{"compound": "Ge9Sb2", "space_group": "Pmma", "method": "r²SCAN", "net magnetic moment [μB per atom]": 0.00}
{"compound": "Mg4Ti3O10", "space_group": "I41/a", "method": "HSE", "net magnetic moment [μB per atom]": 0.00}
{"compound": "Pt4SrTh", "space_group": "F-43m", "method": "r²SCAN", "net magnetic moment [μB per atom]": 0.00}
{"compound": "Cu2P3Ti2", "space_group": "R-3m", "method": "r²SCAN", "net magnetic moment [μB per atom]": 0.00}
{"compound": "BiCa6Cu6P5", "space_group": "P-62m", "method": "r²SCANh", "net magnetic moment [μB per atom]": 0.00}
{"compound": "Ag3As2O7", "space_group": "P21/c", "method": "r²SCAN", "net magnetic moment [μB per atom]": 0.08}
{"compound": "B2LaLuO6", "space_group": "P21/m", "method": "r²SCAN", "net magnetic moment [μB per atom]": 0.00}
{"compound": "Al4Ca7Ge6", "space_group": "Cmmm", "method": "r²SCAN", "net magnetic moment [μB per atom]": 0.00}